Computed values

Task: estimate the GGA-PBEsol result for the (11-20) surface of WMoN2 (space group P3m1) (5.8 Å film).
Answer: average nearest-neighbor distance 1.954 Å, film thickness (nucleus to nucleus) 4.651 Å and minimum nearest-neighbour distance 1.914 Å

Task: estimate the GGA-PBEsol result for a 2D sheet of MoReSe4 (space group Cm, monoclinic) (1 monolayer).
Answer: work function Φ 4.3 eV

Q: What does LDA give for a sheet of α-SnO (space group P4/nmm) (2 layers)?
A: The IP is 4.6 eV.
When SnO (P4/nmm) is measured, the ionisation energy is 4.65 eV (film, p-type, measured in air, photoelectron spectroscopy in air).

Q: What does MACE-MPA-0+D3(BJ) (machine-learned potential) give for the neutral V_Al defect in ScAlO3 (space group R3c, rhombohedral) (40-atom simulation cell, with respect to the elemental phases)?
A: The defect formation enthalpy ΔHf is 12.2 eV.

Task: estimate the r²SCAN result for the (11-20) facet of ordered Sc0.5In0.5N (space group R-3m, rhombohedral) (6.5 Å slab).
Answer: IP 4.4 eV

Q: What does GGA-PBE give for the (100) facet of ordered Ge0.25Si0.75 (space group Pmn2_1, orthorhombic) (H-capped slab of thickness 11.6 Å)?
A: The electron affinity is 3.6 eV.

Q: What does LDA give for the (11-20) facet of Cu2InGaO4 (space group P-3m1, trigonal) (7.8 Å slab)?
A: The IP is 5.0 eV.

Task: estimate the GGA-PBE result for the (110) facet of RuIr (space group P4/mmm, tetragonal) (5.7 Å slab).
Answer: average nearest-neighbor distance 2.649 Å, film thickness (nucleus to nucleus) 3.686 Å and minimum nearest-neighbour distance 2.643 Å